With r²SCAN with HSE06 band edges, we obtain for the point defect C_N in LiN3Si2 (space group #36) (8b (0.2 0.36 0.13), allowed μ_i giving the lowest defect E_form) a defect formation energy at mid-gap of 0.68 eV.
With r2SCAN, we obtain for epsilon-Fe2N-type tungsten hemicarbide(0001) surface (terminated by C over 3 W and, on the other side, terminated by 3 W over 2 C) an averaged surface energy E_surf of 3.13 J/m² and a mean surface stress (f_xx + f_yy)/2 (tension positive) of 2.1 N/m.
With r2SCAN, we obtain for Ba3Bi2O16P4(100) surface (space group #15) (terminated by half a layer of Ba over O) a shift of the outer Ba atoms toward the vacuum, relative to the slab midplane of -0.47 Å.
Calculations on the point defect v_Cd in ordered Cd0.2Zn0.8Se (space group #160) (in the growth limit that most favours this defect) with r²SCAN with HSE06 band edges (remark: further charges may be stable) yield a ΔE_f(q = +2) with the Fermi energy at the VBM of 1.48 eV, a ΔE_f(q = +1) with the Fermi energy at the VBM of 1.48 eV, a ΔE_f(q = -1) with the Fermi energy at the VBM of 1.56 eV and a ΔE_f(q = -2) with the Fermi energy at the VBM of 2.67 eV.